First-principles data

- Ag2InGe (silver indium germanide) (Fm-3m): DFT-PBE density of states within about 0.2 eV of the Fermi level 0.486 states/eV per atom, mean Fermi velocity 9.488 10⁵ m/s
- CoCu2Al3 intermetallic (Fmm2): SCAN density of states within about 0.2 eV of the Fermi level 0.409 states/eV per atom
- V2SnGe (Pmmm): DFT-PBEsol density of states within about 0.2 eV of the Fermi level 0.834 states/eV per atom, mean Fermi velocity 3.570 10⁵ m/s
- SnSTe (P63mc): DFT (r2SCAN) density of states within about 0.2 eV of the Fermi level 0.507 states/eV per atom
- SnSeTe, sheet: DFT-PBEsol density of states within about 0.2 eV of the Fermi level 0.400 states/eV per atom
- Co2AlSb (cobalt aluminum antimonide) (Pmn21): DFT (LDA) density of states within about 0.2 eV of the Fermi level 0.759 states/eV per atom
- HfSnSe4 (hafnium tin selenide) (P-4m2): PW91 density of states within about 0.2 eV of the Fermi level 0.212 states/eV per atom
- Ti2Nb2VN5 (I4mm), -2% biaxial strain in the (100) plane: BLYP density of states within about 0.2 eV of the Fermi level 0.568 states/eV per atom, mean in-plane stress, positive in tension -9.241 GPa
- W2Mo5 intermetallic (C2/m), -1.5% strain applied along the [001] axis: DFT (LDA) density of states within about 0.2 eV of the Fermi level 0.572 states/eV per atom
- CoAl4 intermetallic (I4/m): DFT-PBEsol density of states within about 0.2 eV of the Fermi level 0.477 states/eV per atom
- BaPd2CTe (P4mm): DFT-PBE density of states within about 0.2 eV of the Fermi level 0.402 states/eV per atom
- Hf2Si2PI (P4mm): WC (remark: doubtful) density of states within about 0.2 eV of the Fermi level 0.188 states/eV per atom